Computed values

compound & case & method & remark & result \\
\hline
TiN (100), bare & MoCl5 adsorbed on a full inhibitor layer of octylphosphonic acid (bound by OctPO3H2 → PC8H18O3* + ½ H2; 5.0 per nm²), 1.78 nm² cell & transition-state theory on rev-vdW-DF2//r2SCAN+rVV10 & not checked against measurements; the adsorbed precursor is ionized, so this holds only at about one per cell; with estimated vibrations & Arrhenius activation energy of molecular desorption (400 °C) 0.73 eV; log10 of the rate constant of molecular desorption in s⁻¹ (250 °C) 9.8; log10 of the rate constant of molecular desorption in s⁻¹ (400 °C) 11.4; log10 of the rate constant of molecular desorption in s⁻¹ (550 °C) 12.4 \\
amorphous HfO$_{2}$ with 6.7 OH per 100 Å² of surface & tris(cyclopentadienyl)lanthanum adsorbed on a full inhibitor layer of (dimethylamino)trimethylsilane (bound by SiMe3(NMe2) + H* → SiC3H9* + C2H7N; 2.5 per nm²), 1.19 nm² cell & transition-state theory on rev-vdW-DF2//r2SCAN+rVV10 & not checked against measurements; one patch of a glass that a learned potential made; with estimated vibrations & Arrhenius activation energy of molecular desorption (250 °C) 0.82 eV; log10 of the rate constant of molecular desorption in s⁻¹ (150 °C) 7.7; log10 of the rate constant of molecular desorption in s⁻¹ (250 °C) 9.6; log10 of the rate constant of molecular desorption in s⁻¹ (350 °C) 10.9 \\
bare W(110) & WOCl4 adsorbed on a full inhibitor layer of butanethiol (bound by BuSH → C4H9S* + ½ H2; 6.1 per nm²), 1.48 nm² cell & transition-state theory on r2SCAN+rVV10 & not checked against measurements; the adsorbed precursor is ionized, so this holds only at about one per cell; with estimated vibrations & Arrhenius activation energy of molecular desorption (400 °C) 1.19 eV; log10 of the prefactor of molecular desorption in s⁻¹ (400 °C) 16.7; log10 of the rate constant of molecular desorption in s⁻¹ (250 °C) 5.3; log10 of the rate constant of molecular desorption in s⁻¹ (400 °C) 7.8; log10 of the rate constant of molecular desorption in s⁻¹ (550 °C) 9.4 \\
amorphous SiO$_{2}$ with 4.1 OH per 100 Å² of surface & bis(N,N'-diisopropylacetamidinato)manganese adsorbed on a full inhibitor layer of (dimethylamino)trimethylsilane (bound by SiMe3(NMe2) + H* → SiC3H9* + C2H7N; 2.8 per nm²), less one molecule per cell,, 1.45 nm² cell & transition-state theory on HSE06-D3(BJ)//r2SCAN+rVV10 & not checked against measurements; crowded by its periodic images; one patch of a glass that a learned potential made; the slab has a lower form; with estimated vibrations & Arrhenius activation energy of molecular desorption (250 °C) 0.85 eV; log10 of the rate constant of molecular desorption in s⁻¹ (150 °C) 9.8; log10 of the rate constant of molecular desorption in s⁻¹ (250 °C) 11.8; log10 of the rate constant of molecular desorption in s⁻¹ (350 °C) 13.1 \\
bare Ru(0001) & tetrakis(dimethylamido)hafnium adsorbed on a full inhibitor layer of 1,3-diisopropylimidazol-2-ylidene (bound by IiPr → C9H15N2* + ½ H2; 1.9 per nm²), less one molecule per cell,, 1.57 nm² cell & transition-state theory on rev-vdW-DF2//r2SCAN+rVV10 & not checked against measurements; it binds more strongly between the inhibitors; rates may be too high at low temperature; with estimated vibrations & Arrhenius activation energy of molecular desorption (250 °C) 0.86 eV; log10 of the rate constant of molecular desorption in s⁻¹ (150 °C) 8.9; log10 of the rate constant of molecular desorption in s⁻¹ (250 °C) 10.9; log10 of the rate constant of molecular desorption in s⁻¹ (350 °C) 12.2 \\